Calculated properties

r2SCAN+rVV10 predicts that the (101) surface of MgBeTe2 (I-42d) (ending in half a plane of Te over Be and, on the other side, ending in half a plane of Te over Mg) has a γ_avg of 0.72 J m-2, an occupied surface-state level above the bulk VBM of 1.11 eV and an average of the principal surface stresses (mean of both faces, tension positive) of 0.2 N/m.
r2SCAN+rVV10 predicts that the (11-20) surface of Cu2(dobdc) (C₈H₂Cu₂O₆) (Cu-terminated, with O beneath) has a γ_avg of 0.30 J m-2, an occupied surface-state level above the bulk VBM of 0.23 eV, a depth of empty surface states below the conduction band minimum of 0.40 eV and an average of the principal surface stresses (mean of both faces, tension positive) of -0.1 N/m.
DFT (r2SCAN) gives the (001) surface of iridium silicide Ir₃Si (I4/mcm, No. 140) (terminated by 2 Ir, with IrSi beneath and, on the other side, IrSi-terminated, with 2 Ir beneath) a γ_avg of 2.79 J m-2 and an average of the principal surface stresses (mean of both faces, tension positive) of 3.6 N/m.
DFT (r2SCAN) gives the (001) surface of Eu3Pd4As4 (Pmmm) (ending in Pd over As and, on the other side, ending in Eu over As) a γ_avg of 1.07 J m-2 and an average of the principal surface stresses (mean of both faces, tension positive) of 0.1 N/m.